Calculated properties

[optPBE-vdW] Ag2KPTe4 [No. 121]: wavenumber of the lowest-lying optical phonon at the Brillouin zone centre (negative if imaginary) = -26.53 cm⁻¹
[DFT-r2SCAN] AlNaRbCsH6 [No. 216], (001) in-plane biaxial strain of +0.5%: wavenumber of the lowest-lying optical phonon at the Brillouin zone centre (negative if imaginary) = 84.93 cm⁻¹, mean clamped-ion dielectric constant = 3.277, direction-averaged n(0) = 1.810, double refraction (ne − no) = -0.003
[r²SCAN+D3(BJ)] orthorhombic Cu2ZnSiS4: wavenumber of the lowest-lying optical phonon at the Brillouin zone centre (negative if imaginary) = 64.89 cm⁻¹, mean clamped-ion dielectric constant = 6.721, direction-averaged n(0) = 2.592
[DFT-r2SCAN] In6Ir [No. 123], at a pressure of 2 GPa: wavenumber of the lowest-lying optical phonon at the Brillouin zone centre (negative if imaginary) = 23.88 cm⁻¹
[MACE-MPA-0 (machine-learned potential)] L12 Cu3Au [No. 221]: wavenumber of the lowest-lying optical phonon at the Brillouin zone centre (negative if imaginary) = 109.8 cm⁻¹
[PET-OMat-S (machine-learned potential)] AuRhIr2Ba2B4 [No. 21]: wavenumber of the lowest-lying optical phonon at the Brillouin zone centre (negative if imaginary) = 67.00 cm⁻¹
[DFT-HSE06] ScY2MgO [No. 123]: wavenumber of the lowest-lying optical phonon at the Brillouin zone centre (negative if imaginary) = 114.0 cm⁻¹
[DFT-PBEsol] ordered Mg0.5Zn0.5Se [No. 115]: wavenumber of the lowest-lying optical phonon at the Brillouin zone centre (negative if imaginary) = 70.06 cm⁻¹, average lattice thermal conductivity at 300 K = 12.49 W/(m K), lattice contribution to the thermal conductivity normal to the c axis at 300 K = 13.27 W/(m K), c-axis lattice thermal conductivity at 300 K = 10.94 W/(m K), average κL at 300 K (isotopically pure) = 13.10 W/(m K)
[DFT-PBEsol] B2PN [No. 122]: wavenumber of the lowest-lying optical phonon at the Brillouin zone centre (negative if imaginary) = 391.2 cm⁻¹, mean clamped-ion dielectric constant = 7.864, average linear thermal expansion coefficient at 300 K = 2.632 ppm/°C, CTE perpendicular to c at 300 K = 2.565 ppm/°C, linear thermal expansion coefficient parallel to the c axis at 300 K = 2.766 ppm/°C, Grüneisen parameter at 300 K = 0.789
[DFT-r2SCAN] RbGeSbBr6 [No. 149], ε = +2% along [0001], all other strain components zero: wavenumber of the lowest-lying optical phonon at the Brillouin zone centre (negative if imaginary) = -64.57 cm⁻¹, mean clamped-ion dielectric constant = 3.734, direction-averaged n(0) = 1.932
[rVV10] Au2N2C2SO [No. 6], (001) in-plane biaxial strain of +1%: wavenumber of the lowest-lying optical phonon at the Brillouin zone centre (negative if imaginary) = 47.57 cm⁻¹
[PET-OMat-S (machine-learned potential)] BaSrSnGe [Amm2]: wavenumber of the lowest-lying optical phonon at the Brillouin zone centre (negative if imaginary) = 62.75 cm⁻¹
[DFT-HSE06] D019 GaFe3, [0001] axis strained uniaxially by +1.6% (remark: doubtful): wavenumber of the lowest-lying optical phonon at the Brillouin zone centre (negative if imaginary) = 80.87 cm⁻¹
[r²SCAN+rVV10] GeBi4Te7 [No. 164], [11-20] axis strained uniaxially by -0.8%: wavenumber of the lowest-lying optical phonon at the Brillouin zone centre (negative if imaginary) = 11.36 cm⁻¹
[MACE-MPA-0 (machine-learned potential)] ordered Hf0.5Zr0.5MoGe [No. 107]: wavenumber of the lowest-lying optical phonon at the Brillouin zone centre (negative if imaginary) = 79.12 cm⁻¹
[DFT-PBEsol] WSi2C3 [Imm2], -0.75% uniaxial strain along [001]: wavenumber of the lowest-lying optical phonon at the Brillouin zone centre (negative if imaginary) = 168.2 cm⁻¹
[r²SCAN+D3(BJ)] Pt3SSe5 [No. 156]: wavenumber of the lowest-lying optical phonon at the Brillouin zone centre (negative if imaginary) = 26.01 cm⁻¹
[SevenNet-l3i5 (machine-learned potential)] Ru3LuB [No. 221], fixed HfRu3B cell: wavenumber of the lowest-lying optical phonon at the Brillouin zone centre (negative if imaginary) = -45.61 cm⁻¹
[DFT-HSE06] ZnPb3S4 [No. 123]: wavenumber of the lowest-lying optical phonon at the Brillouin zone centre (negative if imaginary) = -150.9 cm⁻¹
[DFT-PBEsol] AuFrSe [No. 63], fixed FrAuS cell: wavenumber of the lowest-lying optical phonon at the Brillouin zone centre (negative if imaginary) = 11.28 cm⁻¹
[PET-OMat-S (machine-learned potential)] ordered Cd0.5Zn0.5Se0.5Te0.5 [No. 160]: wavenumber of the lowest-lying optical phonon at the Brillouin zone centre (negative if imaginary) = 35.96 cm⁻¹, average lattice thermal conductivity at 300 K = 2.614 W/(m K), lattice contribution to the thermal conductivity normal to the c axis at 300 K = 2.493 W/(m K), c-axis lattice thermal conductivity at 300 K = 2.857 W/(m K), average κL at 300 K (isotopically pure) = 2.648 W/(m K)
[DFT-HSE06] CuYOSe [No. 129]: wavenumber of the lowest-lying optical phonon at the Brillouin zone centre (negative if imaginary) = 53.70 cm⁻¹
[DFT-HSE06] Ga3Cu2La [No. 191]: wavenumber of the lowest-lying optical phonon at the Brillouin zone centre (negative if imaginary) = 83.78 cm⁻¹
[DFT-r2SCAN] CdZn3S4 [P-43m]: wavenumber of the lowest-lying optical phonon at the Brillouin zone centre (negative if imaginary) = 71.40 cm⁻¹, average lattice thermal conductivity at 300 K = 14.81 W/(m K), average κL at 300 K (isotopically pure) = 15.59 W/(m K)